Calculated properties

Q: What does LDA give for Y4P2Se2S (space group P-42m) (remark: doubtful: it includes the strain energy of another functional's geometry)?
A: The ΔE$_{mix}$ vs. P$\bar{4}$3m Y$_4$P$_2$Se$_3$ and P$\bar{4}$3m Y$_4$P$_2$S$_3$ is -2.766 meV per atom.